DFT results

With DFT-PBE, we obtain for a rock-salt HfN(001) slab (space group Fm-3m) (9.1 Å film) a surface energy of 1.53 J/m2.

With DFT-PBE, we obtain for an alpha-GeTe(11-20) slab (8.4 Å film) a surface energy of 0.21 J/m2.

With SevenNet-l3i5 (machine-learned potential), we obtain for the (110) surface of Ru2CoCu (space group Pmmm) (4.2 Å film) a surface energy of 1.67 J/m2.

Calculations on the (010) surface of Au2S3 (space group Fdd2) (7.1 Å film) with DFT-PBEsol yield a surface energy of 0.51 J/m2.

With DFT-r2SCAN, we obtain for a 3R-CuLaO2(11-20) slab (5.7 Å film) a surface energy of 0.88 J/m2.

With DFT-PBE, we obtain for a WHfC(11-20) slab (space group P3m1) (7.7 Å film) (remark: doubtful: it includes the strain energy of another functional's geometry) a surface energy of 2.93 J/m2.

With DFT-r2SCAN, we obtain for the (001) surface of Ni2GeSi (space group P21) (9.2 Å film) a surface energy of 0.70 J/m2.

With PET-MAD-S 1.6 (machine-learned potential), we obtain for a 1H-AlCaSi(11-20) slab (space group P-6m2) (4.2 Å film) a surface energy of 1.09 J/m2.

Calculations on a NiPdSi2(001) slab (space group P2_1/m) (11.7 Å film) with DFT-r2SCAN (remark: doubtful: it includes the strain energy of another functional's geometry) yield a surface energy of 1.81 J/m2.

Calculations on the (0001) surface of Au2InGa2 (space group P63/mmc) (6.4 Å film) with DFT (LDA) (remark: doubtful: it includes the strain energy of another functional's geometry) yield a surface energy of 0.96 J/m2.

With PET-MAD-S 1.6 (machine-learned potential), we obtain for a zinc-blende CdS(110) slab (space group F-43m) (10.4 Å film) a surface energy of 0.46 J/m2.

With DFT-PBEsol, we obtain for a GaPtCa(010) slab (space group Pnma) (6.6 Å film) a surface energy of 1.11 J/m2.